DFT results

formula  symmetry  system  method  remark  result
Ta2ReS5Se  Cm  neutral S interstitial, 36-atom cell  OFR2  -  DOS within ~0.4 eV of EF 0.294 states/eV per atom
Mg-Y-Ag compound MgY2Ag5  I4/mmm, no. 139  -  BEEF-vdW  -  DOS within ~0.4 eV of EF 0.582 states/eV per atom
AlGa2PSb2  I-4m2, no. 119  neutral antisite Ga on the Sb sublattice (Ga_Sb), 30-atom cell, from the pure elements  PET-OMat-S (machine-learned potential)  -  formation energy E_f 1.36 eV
magnesium iron phosphide (Mg2Fe3P)  R-3m, no. 166  neutral Fe monovacancy (V_Fe), 24-atom cell  HSEsol  not the ground state  maximum site-projected spin moment 2.804 Bohr magnetons
Cd3O2S  Cc, no. 9  -  r2SCAN  -  enthalpy of formation -1.03 eV per atom
AuSn  Pnma  (100) surface, 17.3 Å film  HISS  doubtful: it includes the strain energy of another functional's geometry  E_surf 0.70 J/m²
Mg2Au4AgAl  R-3m  (11-20) surface, 6.8 Å film  PBEsol  doubtful  electron work function 4.39 eV
Mg-Zr-In-Pb compound Mg2Zr4In9Pb  Cm, no. 8  close pair  optB88-vdW  -  DOS within ~0.4 eV of EF 0.486 states/eV per atom
hafnium titanium bismuth phosphide (HfTi3Bi2P2)  P3m1, no. 156  -  PBEsol  -  elastic tensor component C33 182.6 GPa; elastic tensor component C44 106.3 GPa; Poisson's ratio (Voigt–Reuss–Hill average) 0.258; longitudinal wave speed cL in a polycrystal 4.820 km/s; shear sound speed (polycrystalline) 2.752 km/s; θD^el 341.9 K
Mg-Y-Sc-Al compound MgYScAl  F-43m, no. 216  (110) surface, 7.5 Å film  r2SCAN  -  DOS within ~0.2 eV of EF 0.791 states/eV per atom
CdPb3SSe3  P1, no. 1  Ag-for-Cd substitution (Ag_Cd), 1 in 4  HSE06  doubtful: it includes the strain energy of another functional's geometry  energy of substitution 1.51 eV
niobium vanadium oxide (NbV3O8)  Pm, no. 6  -  HISS  -  maximum site-projected spin moment 1.484 Bohr magnetons
SrAgAl2Si  Imm2  (010) surface, 6.6 Å film  PBEsol  -  electron work function 3.73 eV
lithium niobium oxide (Li3NbO4)  Pmn2_1, no. 31  (010) surface, 11.2 Å film  SevenNet-0 (machine-learned potential)  -  E_surf 0.44 J/m²
La-Au-Al-Ga compound LaAuAlGa5  P4mm, no. 99  -  WC  -  DOS within ~0.4 eV of EF 0.286 states/eV per atom
Cs-Au-Ag compound Cs4Au3Ag  Pmm2, no. 25  -  optPBE-vdW  -  calculated HOMO-LUMO gap 0.000 eV
strontium nickel fluoride (SrNi2F6)  P-31m, no. 162  (11-20) surface, 7.8 Å film  r²SCAN+rVV10  -  maximum site-projected spin moment 1.756 Bohr magnetons
SrSeO4 (100) surface  Cmcm, no. 63  11.2 Å film  HSEsol  -  ionisation energy 8.74 eV
sodium lithium cobalt hydride (Na2LiCoH6)  Fm-3m, no. 225  -  r2SCAN  -  calculated smallest valence-to-conduction band gap at the same k-point 2.529 eV
Ti2Sn  P63/mmc  Zn substituting for Sn, 1 in 12  HSE03  -  DOS within ~0.4 eV of EF 0.572 states/eV per atom
samarium sulfide (SmS2)  P2_1/c, no. 14  -  PBEsol  -  calculated band gap 0.00 eV
SrMgZn  -  (001) film, about 8 Å thick (on the ordered crystal's own axes), with Ba for the outermost Sr  optPBE-vdW  -  electron work function 2.51 eV
yttrium hafnium zirconium oxide (Y4HfZr2O12)  P-1, no. 2  -  r²SCAN-L  doubtful: it includes the strain energy of another functional's geometry  excess enthalpy over a mechanical mixture of P-1 Y4Zr3O12 and P-1 Y4Hf3O12 -3.432 meV atom⁻¹
Y2S3  Pnma  (010) surface, 5.7 Å film  PBEsol  -  EA 3.83 eV
ZnMg3S2Se2  Pm, no. 6  -  HSE06  -  enthalpy of formation -1.32 eV per atom
Zr2TiVC4  R3m  (11-20) surface, 4.7 Å film  PBEsol  -  calculated band gap 0.00 eV
zirconium gold tin carbide (Zr4AuSnC2)  P-6m2, no. 187  -  r2SCAN  -  DOS within ~0.4 eV of EF 0.506 states/eV per atom
beryllium mercury zinc telluride (BeHgZnTe3)  Imm2, no. 44  -  PBEsol  -  direction-averaged hole mass mh (harmonic mean) 0.169 m_e
calcium gallium oxide (Ca2Ga2O5)  Ima2, no. 46  Ge-for-O substitution (Ge_O) (4-fold site), 1 in 20  r²SCAN+rVV10  -  total spin moment per cell 2 Bohr magnetons; maximum site-projected spin moment 0.599 Bohr magnetons
scandium gallium aluminum nitride (ScGa3Al3N7)  R3m, no. 160  Zn-for-Ga substitution (Zn_Ga) (site 2 of 3), 16.7% Zn  HSE06  doubtful: the moment doesn't fit the electron count, so bands are partly filled on this k-mesh  calculated largest energy gap near the Fermi level 1.254 eV; calculated HOMO-LUMO gap 0.000 eV; total spin moment per cell 0.750 Bohr magnetons; maximum site-projected spin moment 0.480 Bohr magnetons
Hf3ZrCl8  Cm  -  rVV10  -  enthalpy of formation -1.73 eV per atom
Ti-Ni compound Ti3Ni  Pm-3n, no. 223  Hf-for-Ti substitution (Hf_Ti), 1 in 24  PBEsol  -  DOS within ~0.4 eV of EF 1.292 states/eV per atom